transition-state theory on r2SCAN+rVV10 run on methylated a-SiO2 slab modeling SiOCH, bearing 2.8 Si-CH3 groups and 1.4 OH groups per nm², tricarbonyl(2,3-dimethylbutadiene)ruthenium adsorbed on a full inhibitor layer of (dimethylamino)trimethylsilane (bound by SiMe3(NMe2) + H* → SiC3H9* + C2H7N; 0.7 per nm²), 1.45 nm² cell, gas at 10 Pa (remark: not checked against measurements; one patch of a glass that a learned potential made; the slab may have a lower form; with estimated vibrations) finished: log10(equilibrium coverage) of the molecularly adsorbed species at 250 °C, as a fraction of sites and with reactions neglected = -9.6